Simulation summary

[r²SCAN] tetragonal Au2 Ca1 S2 (I4_1/amd, no. 141): mean Bader charge (Ca) = 1.57 e, mean Bader charge (Au) = 0.08 e, mean Bader charge (S) = -0.86 e
[r²SCAN] cubic Ta1 Ti1 V4 (F-43m, no. 216): wavelength (dip in reflectance) = 400 nm, reflectance (dip in reflectance) = 54 %
[HSE] tetragonal In1 Po2 Rb1 (I4/mcm, no. 140): calculated least direct gap = 1.67 eV, calculated band gap with spin-orbit coupling = 0.70 eV, calculated least direct gap with spin-orbit coupling = 0.98 eV
[r2SCAN+rVV10] triclinic C25H20N2O8 (P1, no. 1): distance to the next valence band = 0.30 eV
[r²SCAN] Rb3AgF7 (P4/mbm): electrons per atom (filled shells, Rb 4p) = 6.0, band centre from the valence band top (filled shells, Rb 4p) = -8.02 eV, electrons per atom (filled shells, Ag 4d) = 8.6, band centre from the valence band top (filled shells, Ag 4d) = -5.50 eV, electrons per atom (filled shells, F 2p) = 5.6, band centre from the valence band top (filled shells, F 2p) = -2.68 eV
[r²SCAN] Ca2Rh4Sn3Ge (P-4m2), 119Sn Mössbauer spectrum: mean isomer shift against CaSnO3 or SnO2 = 1.69 mm/s
[r²SCAN] V5W11 (P4/mmm): nearest neighbours (V–W) = 2.68 Å, nearest neighbours (W–W) = 2.69 Å
[r²SCAN] Mg8In (I4/mmm): colour CIELAB (L*) = 96, colour CIELAB (a*) = 0.00, colour CIELAB (b*) = 0.00, colour CIELAB (C*) = 0.00
[r2SCAN+rVV10] Y2SnAs (R-3m): permittivity at 633 nm (ε1) = 2.9, permittivity at 633 nm (ε2) = 10
[r²SCAN] rhombohedral Hf1 N1 P1 Zn1 (R-3m, no. 166): formation energy = -1.08 eV per atom
[r²SCAN] tetragonal Cu1 Pt5 Zn4 (P4/mmm, no. 123): calculated band gap = 0.00 eV
[r2SCAN+U] trigonal Mn1 O6 Rh1 V1 (P-31c, no. 163): electrons per atom (filled shells, O 2p) = 4.8, band centre from the valence band top (filled shells, O 2p) = -3.97 eV
[r²SCAN] orthorhombic Cu2 K1 S4 Ta1 (Ama2, no. 40): field gradient Vzz (K) = -0.59 ×10²¹ V/m², field gradient's asymmetry (K) = 0.06, quadrupole coupling size (K) = 0.863 MHz, highest NQR line (K) = 0.432 MHz, field gradient Vzz (Ta) = -10.9 ×10²¹ V/m², field gradient's asymmetry (Ta) = 0.15
[r2SCAN+rVV10] monoclinic C10H12N4O4 (P2_1, no. 4): energy above hull = 222 meV/atom, cohesive energy = 4.84 eV/atom, density = 1.65 g/cm³
[r2SCAN+U] monoclinic Ca2 O6 V1 W1 (C2/m, no. 12): calculated least direct gap = 0.99 eV, calculated band gap with spin-orbit coupling = 0.82 eV
[r²SCAN] 3C-SrIrO3: states at the Fermi level = 0.40 per eV per atom
[r²SCAN] tetragonal Ir3 La2 Mg1 Sb4 (P-4m2, no. 115): absorption of a small sphere in water (400 to 700 nm) = 15 μm²/μm³, absorption of a small sphere in water (700 to 1350 nm) = 8.5 μm²/μm³
[r²SCAN] tetragonal Co3 La2 P4 Ru1 (P-4m2, no. 115): reflectance (450 nm) = 42 %, reflectance (550 nm) = 50 %, reflectance (633 nm) = 52 %, reflectance (650 nm) = 53 %
[r²SCAN] tetragonal Au1 Cu1 Zr2 (P4mm, no. 99): volume = 18.7 Å³ per atom
[r2SCAN+U+rVV10] triclinic Fe3 O16 P2 (P-1, no. 2): electron effective mass = 14.00 electron masses
[r²SCAN] orthorhombic Ru5 Sc6 Sn1 (Immm, no. 71): electrons per atom (filled shells, Sn 5p) = 3.1, band centre from the Fermi level (filled shells, Sn 5p) = -3.05 eV
[r²SCAN] monoclinic Au1 Cs1 O8 S2 (P2_1/c, no. 14): electron effective mass = 40.00 electron masses
[r2SCAN shifted to the HSE06 gap] monoclinic F8 K2 La1 Tl1 (P2/m, no. 10): refractive index at 589 nm (at 15° from c) = 1.54, refractive index at 589 nm (along b) = 1.57, refractive index at 589 nm (at 16° from a) = 1.57
[r²SCAN] orthorhombic Be3 Fr2 S4 (Ibam, no. 72): mean Bader basin volume (Fr) = 35.4 Å³, mean Bader basin volume (Be) = 2.2 Å³, mean Bader basin volume (S) = 31.5 Å³